- SnCO4 (Cc), +2% biaxial strain in the (001) plane, other dimensions held: DFT (PBEsol) strain energy Es 2.764 meV/atom, direction-averaged in-plane stress σip (positive for tension) 2.278 GPa